Compound & System & Method & Remark & Result \\
\hline
interstitial H near the interface of amorphous Al2O3 on amorphous Si3N4 & 4.0 Å into the amorphous Si3N4 from interface 2, bonded to 1 N at charge +1, bonded to 1 N at charge -1 & TASK & one site in one model; the H stays a proton, with its electrons on the stack's own atoms; the same calculation in HSE06 missed its lab check & trap energy E$_T$ − E$_V$ for the +1/-1 transition, with respect to the a-Si$_3$N$_4$ valence band 2.29 eV \\
an N vacancy near the interface of SiO2 on Si3N4 (model 2) & 6.3 Å into the amorphous Si3N4 from interface 2, at a site bonded to 3 Si & r2SCAN & one site in one model; a metastable level in HSE06; the glass itself may hold the carrier; the defect moves or rebonds away from this site; not converged with the cell's size; the same calculation in HSE06 missed its lab check & trap energy E$_T$ − E$_V$ for the -1/-2 transition, with respect to the a-Si$_3$N$_4$ valence band 3.34 eV; trap energy E$_T$ − E$_V$ for the -2/-3 transition, with respect to the a-Si$_3$N$_4$ valence band 3.42 eV \\